r2SCAN predicts that Mn migration by the interstitial mechanism in TiSi2 in Cmcm (axes a < c < b) has a m_Mn at the TS of 2.59 Bohr magnetons, a relaxation volume at the saddle point of 21.6 Å3, a shortest Mn–Si separation in the transition-state geometry of 2.24 angstrom and a shortest Mn–Ti separation in the transition-state geometry of 2.53 angstrom.
r2SCAN gives the Mn_Rh-O_i pair in Rh in Fm-3m (supercell of 108 sites, d_pair = 1.81 Å, no host neighbors in common, CN(O–Rh) = 3) a local magnetic moment on Mn of 3.35 Bohr magnetons and a local magnetic moment on O of 0.03 Bohr magnetons.
RPBE on rescaled PBEsol geometries gives manganese as a solute on the (111) face of Ir in Fm-3m (unreconstructed vicinal (332), close-packed B-type steps (triangular microfacet), terrace width 12.5 Å, one Mn per 8.1 Å of step length, Mn adatom at an hcp terrace site) a local magnetic moment on Mn of 3.9 Bohr magnetons.
optB86b-vdW on r2SCAN geometries predicts that Mn_i diffusion in Ta2AlC (tantalum aluminum carbide) in P63/mmc has a m_Mn at the TS of 2.15 Bohr magnetons.
r2SCAN gives a pair of substitutional manganese atoms on the Ru sublattice of Ru in P63/mmc (spin-up/spin-down pair at r = 2.71 Å, sites 2.71 Å apart in the undistorted lattice, 4 matrix atoms neighbouring both, periodic cell of 96 sites) (remark: the functionals find different magnetic states; this functional magnetizes the host in some of these cells, perhaps spuriously) a local magnetic moment on Mn of 3.25 Bohr magnetons.
optB86b-vdW on r2SCAN geometries gives Mn_i diffusion in W2N (tungsten nitride) in I41/amd a m_Mn at the TS of 0 Bohr magnetons.